Calculated properties

Crystal & Case & Theory & Remark & Binding energy (positive if bound) relative to interstitial H 6.2 Å into the orthorhombic Hf0.5Zr0.5O2 (Fermi level at the CBM of orthorhombic Hf0.5Zr0.5O2) [eV] \\
\hline
O vacancy with added H near the interface of orthorhombic Hf₀.₅Zr₀.₅O₂(100) on amorphous SiO₂ & 3.0 Å beyond interface 1, inside orthorhombic Hf₀.₅Zr₀.₅O₂ & r2SCAN & one site in one model; includes a wider rearrangement of the stack; not checked against measurements & 0.14 \\